DFT results

formula	space group	case	functional	remark	result
Au5AgP	P4/mmm, No. 123	same cell size and shape as MgAu5P	PET-OMat-S (machine-learned potential)	-	G_VRH 15.41 GPa; Hill Young's modulus E_H 44.18 GPa; elastic stiffness coefficient c11 128.4 GPa; elastic stiffness coefficient c12 102.5 GPa; elastic stiffness coefficient c13 101.2 GPa; elastic stiffness coefficient c33 133.8 GPa
C10Br22	P-1, No. 2	-	rVV10	doubtful: the cells may differ in a second way, such as a distortion that only some of them made, so their differences needn't come from the stated change	G_VRH 6.49 GPa; Hill Young's modulus E_H 17.12 GPa; density of states within about 0.4 eV of the Fermi energy 0.147 states/eV per atom
SnIn2ZnAs4	I-42m, No. 121	-	SG4	-	G_VRH 27.64 GPa; Hill Young's modulus E_H 71.73 GPa; elastic stiffness coefficient c11 82.33 GPa; elastic stiffness coefficient c12 46.99 GPa; elastic stiffness coefficient c13 47.04 GPa; elastic stiffness coefficient c33 84.35 GPa
Mo5NbTa6	Immm, No. 71	-	MACE-MPA-0 (machine-learned potential)	-	G_VRH 63.83 GPa; Hill Young's modulus E_H 176.5 GPa; Poisson's ratio from the Hill-averaged bulk and shear moduli 0.382; polycrystalline longitudinal elastic wave velocity v_l 4.996 km/s; transverse sound velocity v_t of the polycrystalline aggregate 2.181 km/s; Θ_D (elastic) 284.6 K
In2Ir	Fm-3m, No. 225	-	MACE-MPA-0 (machine-learned potential)	-	G_VRH 21.17 GPa; Hill Young's modulus E_H 59.11 GPa; elastic stiffness coefficient c11 123.6 GPa; elastic stiffness coefficient c12 80.27 GPa; elastic stiffness coefficient c44 20.84 GPa; Poisson's ratio from the Hill-averaged bulk and shear moduli 0.396
Zr2IrRu3	R-3m	-	PET-OMat-S (machine-learned potential)	-	G_VRH 75.22 GPa; Hill Young's modulus E_H 202.8 GPa; elastic stiffness coefficient c11 329.6 GPa; elastic stiffness coefficient c12 184.3 GPa; elastic stiffness coefficient c13 158.8 GPa; elastic stiffness coefficient c33 343.8 GPa
CaH2Se2	P-3m1	on the lattice of CaH2S2	r2SCAN+rVV10	-	G_VRH 11.69 GPa; Hill Young's modulus E_H 31.70 GPa; elastic stiffness coefficient c11 54.21 GPa; elastic stiffness coefficient c12 34.79 GPa; elastic stiffness coefficient c13 25.93 GPa
NiPdTi2Si4	Pm, No. 6	-	PET-OMat-S (machine-learned potential)	-	G_VRH 54.93 GPa; Hill Young's modulus E_H 147.0 GPa; Poisson's ratio from the Hill-averaged bulk and shear moduli 0.338; polycrystalline longitudinal elastic wave velocity v_l 6.329 km/s; transverse sound velocity v_t of the polycrystalline aggregate 3.133 km/s; Θ_D (elastic) 436.1 K
RhIr2Nb	Cmcm, No. 63	-	MACE-MPA-0 (machine-learned potential)	-	G_VRH 151.4 GPa; Hill Young's modulus E_H 393.5 GPa; Poisson's ratio from the Hill-averaged bulk and shear moduli 0.300; polycrystalline longitudinal elastic wave velocity v_l 5.740 km/s; transverse sound velocity v_t of the polycrystalline aggregate 3.069 km/s; Θ_D (elastic) 413.9 K
Co6Cu2FeNi	Amm2	-	PET-OMat-S (machine-learned potential)	-	G_VRH 75.01 GPa; Hill Young's modulus E_H 189.8 GPa; Poisson's ratio from the Hill-averaged bulk and shear moduli 0.265; polycrystalline longitudinal elastic wave velocity v_l 5.130 km/s; transverse sound velocity v_t of the polycrystalline aggregate 2.900 km/s; Θ_D (elastic) 430.7 K
SrSn2Se3	Immm	-	PBEsol	-	G_VRH 24.25 GPa; Hill Young's modulus E_H 62.94 GPa; Poisson's ratio from the Hill-averaged bulk and shear moduli 0.297; polycrystalline longitudinal elastic wave velocity v_l 3.877 km/s; transverse sound velocity v_t of the polycrystalline aggregate 2.081 km/s
Ga5Co2Ru3	R-3m, No. 166	-	MACE-MPA-0 (machine-learned potential)	-	G_VRH 77.43 GPa; Hill Young's modulus E_H 203.7 GPa; elastic stiffness coefficient c11 293.7 GPa; elastic stiffness coefficient c12 132.5 GPa; elastic stiffness coefficient c13 127.4 GPa; elastic stiffness coefficient c33 295.6 GPa
Y2H2FBr3	P3m1, No. 156	-	PET-MAD-S 1.6+D3(BJ) (machine-learned potential)	-	G_VRH 22.16 GPa; Hill Young's modulus E_H 54.91 GPa; elastic stiffness coefficient c11 126.6 GPa; elastic stiffness coefficient c12 34.07 GPa; elastic stiffness coefficient c13 7.99 GPa; elastic stiffness coefficient c33 33.90 GPa
Zn4SeTe3	Cmmm	-	PET-MAD-S 1.6 (machine-learned potential)	-	G_VRH 32.88 GPa; Hill Young's modulus E_H 83.72 GPa; Poisson's ratio from the Hill-averaged bulk and shear moduli 0.273; polycrystalline longitudinal elastic wave velocity v_l 3.958 km/s; transverse sound velocity v_t of the polycrystalline aggregate 2.211 km/s; Θ_D (elastic) 260.2 K
FePS	P21/c, No. 14	-	r2SCAN	-	G_VRH 150.6 GPa; Hill Young's modulus E_H 348.8 GPa; Poisson's ratio from the Hill-averaged bulk and shear moduli 0.158; polycrystalline longitudinal elastic wave velocity v_l 8.563 km/s; transverse sound velocity v_t of the polycrystalline aggregate 5.456 km/s
Nb8Mn	I4/mmm	-	GFN1-xTB (tight binding)	-	G_VRH 39.66 GPa; Hill Young's modulus E_H 105.0 GPa; elastic stiffness coefficient c11 136.7 GPa; elastic stiffness coefficient c12 77.12 GPa; elastic stiffness coefficient c13 81.02 GPa; elastic stiffness coefficient c33 139.3 GPa